r²SCAN gives Re on Y's site in orthorhombic YF3 [Pnma] (remark: this charge state isn't settled) a minimum Re–F interatomic distance in charge state +1 of 1.97 Å, a Re displacement from the ideal lattice site, charge state +1 of 0.45 Å, a minimum Re–F interatomic distance in charge state 0 of 2.01 Å, a Re displacement from the ideal lattice site, charge state 0 of 0.59 Å, a minimum Re–F interatomic distance in charge state -3 of 2.07 Å and a Re displacement from the ideal lattice site, charge state -3 of 1.18 Å.